Simulation summary

crystal & symmetry & system & functional & remark & result \\
\hline
rhombohedral Be1 Hg6 Te7 & No. 146 & neutral Be self-interstitial (Be(i)), 28-atom cell, from the pure elements & SevenNet-0 (machine-learned potential) & - & formation energy E_f 0.4 eV \\
hexagonal Al1 Ca3 Na3 P4 & No. 186 & Sb atom occupying a P lattice site (Sb(P)) (4-fold site), 1 in 16 & r²SCAN & - & a-axis length 9.191 angstrom; lattice constant c 7.089 angstrom; average distance from the impurity site to its closest neighbour 2.682 angstrom; volume change per atom 1.659 % \\
monoclinic Mo4 Ti7 V1 Zr4 & No. 12 & far pair & r²SCAN & doubtful: the cells may differ in a second way, such as a distortion that only some of them made, so their differences needn't come from the stated change & DOS within ~0.4 eV of EF 1.284 states/eV per atom; energy change ΔE on forming the pair from isolated defects -0.044 eV \\
monoclinic Br4 Cs2 Pb1 & No. 12 & (100) slab, 18.7 Å film & r²SCAN & - & ionization energy 5.5 eV \\
cubic Ni3 Ta1 & No. 223 & - & HSE & - & DOS within ~0.4 eV of EF 0.523 states/eV per atom \\
CaAsSe3 & P1 & Si substituting for As (site 1 of 2), 1 in 6 & HSE & doubtful & calculated widest gap in the density of states around EF 1.021 eV \\
tetragonal Cu1 Pt1 Zr4 & No. 97 & (100) slab, 10.0 Å film & r2SCAN+SOC & doubtful: it includes the strain energy of another functional's geometry & E_surf 1.9 J/m2 \\
orthorhombic Au1 Ca2 Sr1 & No. 62 & - & PET-MAD-S 1.6 (machine-learned potential) & - & Hill shear modulus 7.26 GPa; aggregate Young's modulus Y (VRH) 19.71 GPa; Poisson's ratio (Voigt–Reuss–Hill average) 0.358; vL (polycrystal) 2.752 km s⁻¹; transverse sound velocity vt of the polycrystalline aggregate 1.296 km s⁻¹; Debye temperature derived from elastic moduli 132.7 K \\